Calculated properties

With GGA-PBE, we obtain for rhombohedral Mg6S7Zn (R-3m) a mass per unit volume of 2.918 g/cm3, a mean nearest-neighbour distance of 2.602 Å, an a-axis lattice constant of 3.687 Å, a cell parameter along the c axis of 63.16 Å and a mean S-site bond distance (CN = 6) of 2.606 Å. With PBE+D3(BJ), we obtain for monoclinic CdO2Sn (Pm) (at the lattice parameters of SnZnO2) a mean nearest-neighbour distance of 2.067 Å and a mean Cd-site bond distance (CN = 3) of 2.218 Å. Calculations on NaH4N3C3O4 (P-1) (-2% uniaxial strain along [001]) with PET-MAD-S 1.6+D3(BJ) (machine-learned potential) yield a strain energy E_s of 0.972 meV/atom and a longitudinal stress in uniaxial tension (+) or compression (−) of -1.645 GPa. With EAM (force field), we obtain for monoclinic Al2CuNi (P2/m) (remark: doubtful: it relaxed to a cell whose proportions differ from the given one's by over 8%; without LO-TO splitting) a top zone-centre optical mode of 342 cm-1. Calculations on beta-Ge2Mo (biaxial ε_∥ = +0.5%, (001) plane) with GGA-PBEsol yield a density of electronic states g(E) within roughly 0.2 eV on either side of the Fermi level of 0.228 states/eV per atom, a ⟨v_F⟩ of 3.950 10⁵ m/s, a strain energy E_s of 0.832 meV/atom and an average in-plane stress (tensile positive) of 1.991 GPa. Calculations on K4Na4SiGe3As8 (C2) (-3.6% biaxial strain in the (001) plane) with revPBE yield a computed energy band gap of 0.77 eV. Calculations on L12 MnPt3 (at the lattice parameters of Pt3Zn) with GGA-PBE yield a net spin moment of 1.10 μB per atom. As measured, unstrained MnPt3 (Cu3Au type, Pm-3m) has a saturation moment per atom of 1.03 μB (77 K). With r²SCAN, we obtain for Ti5Ga4 (P63/mcm) (-2.4% biaxial strain in the (0001) plane, other dimensions held) a mean nearest-neighbour distance of 2.599 Å, a shortest bond length from Ga to its first coordination sphere of 2.569 Å and a maximum first-shell Ga–neighbour separation r_max of 2.778 Å. Calculations on tetragonal Cd2MgTe3 (I-4m2) with GGA-PBEsol (remark: doubtful) yield a static ε_r of 10.3. Calculations on trigonal LaO3Y (P3m1) with vdW-DF-cx (remark: without LO-TO splitting) yield a top zone-centre optical mode of 496 cm-1. With GGA-PBEsol, we obtain for a two-dimensional structure of SSe3Te2Zr3 a vacuum work function of 5.01 eV. Calculations on hexagonal Fe6Ge3LuSi3 (P-6m2) (uniaxial [0001] strain of +2.4%) with GGA-PBEsol yield a density of electronic states g(E) within roughly 0.4 eV on either side of the Fermi level of 0.779 states/eV per atom, a spin polarization ratio near the Fermi energy of -41.44 %, a largest local spin magnetic moment μ_spin of 1.350 Bohr magnetons and a longitudinal stress in uniaxial tension (+) or compression (−) of 6.962 GPa. Calculations on orthorhombic SiTi (Cmmm) (biaxial ε_∥ = +3%, (001) plane) with PET-OMAD-S (machine-learned potential) (remark: without LO-TO splitting) yield a top zone-centre optical mode of 359 cm-1. Calculations on orthorhombic Mo3S8W (Imm2) (uniaxial [100] strain of +1.5%) with GFN1-xTB (tight binding) (remark: doubtful) yield a harmonic average of the effective mass of holes over crystal directions of 1.230 m_e. Calculations on trigonal CHfN2Nb2 (P3m1) with SevenNet-0 (machine-learned potential) yield a formation enthalpy of -1.05 eV per atom. Calculations on hexagonal MoS4Sn (P-6m2) (+1.5% (0001) biaxial strain, out-of-plane dimension fixed) with PBE+D3(BJ) yield a lowest zone-center optical phonon frequency (negative if imaginary) of 17.09 cm-1.